| Crystal | Case | Theory | Remark | (0/-1) charge transition level above the VBM at -1.5% hydrostatic volume change [eV] | Charge transition level ε(0/-1) relative to the VBM at -2% biaxial strain in the (001) plane, most favorable defect orientation [eV] | CTL (0/-1) from the valence band edge at -1% strain, [110] uniaxial loading, most favourable orientation [eV] |
|---|---|---|---|---|---|---|
| Si | Pt on a lattice site complexed with a F interstitial defect, in its lowest form at each charge | DFT-HSE06 | a charge isn't stable at this strain | 0.683 | 0.462 | 0.559 |